r²SCAN ΔSCF gives an O atom (neighbours Zn at 1.99 Å (which has 3 O), Zn at 2.05 Å (3 O), In at 2.16 Å (5 O), In at 2.17 Å (5 O); 2.8 Å from the defect) at an O vacancy (charge 0; the missing O was bonded to 1 In and 3 Zn; nearest metals Zn at 1.6 Å, In at 1.6 Å, Zn at 2.3 Å, Zn at 3.0 Å and Zn at 3.1 Å) in reduced-density amorphous InGaZnO<sub>4</sub> (ρ = 4.75 g cm⁻³) (remark: not checked against measurements; a learned potential made the glass; includes a lasting rearrangement of the glass) a ΔBE(O 1s) relative to the O mean in the defect-free film of 0.10 eV.